When orthorhombic Ag2GeTe3 (Imm2) is calculated with DFT-PBEsol, the min. optical phonon freq. at Γ (imag. as negative) is 25.20 1/cm.
When Pb8Te (I4/mmm) is calculated with DFT-PBEsol, the min. optical phonon freq. at Γ (imag. as negative) is 30.32 1/cm.